Simulation summary

As1 Sb1 Se2 Y4 in P2/m, point defect $\mathrm{Sn_{Sb}}$, 1 in every 4 substituted | MS0 (remark: doubtful: it includes the strain energy of another functional's geometry) | substitution energy E$_{sub}$ 0.67 eV
ordered Sn$_{0.5}$Ge$_{0.5}$ in R3m, point defect $\mathrm{Sb_{Sn}}$ (site 1 of 4), 1 in every 16 substituted | PBEsol | substitution energy E$_{sub}$ 0.53 eV
Cs2 Mn1 Sn1 Te4 in P$\bar{1}$, point defect $\mathrm{Bi_{Mn}}$, 1 in every 4 substituted | mBEEF (remark: doubtful: it includes the strain energy of another functional's geometry) | substitution energy E$_{sub}$ 1.82 eV
HgZn3Te4 in Pmn21, S substituting for Te (site 1 of 3), 1 in 16 | HSE06 (remark: doubtful: it includes the strain energy of another functional's geometry) | substitution energy E$_{sub}$ -0.19 eV